{"formula": "cubic MgTiFe4", "sg": "F-43m", "case": "+1% uniaxial strain along [111], other dimensions held", "xc": "DFT (LDA)", "density of states within about 0.2 eV of the Fermi energy [states/eV per atom]": 0.779, "spin polarisation in the vicinity of the Fermi level [%]": 5.43, "maximum local spin moment [μB]": 1.368, "E_MAE (easy axis > 0) [meV atom⁻¹]": -0.001, "Ku [MJ/m³]": -0.012, "orbital magnetic moment μL of the most magnetic species [μB]": 0.037}